## CsNa2As (R3m)
SevenNet-0 (machine-learned potential) results
atomic volume: 38.1 Å³/atom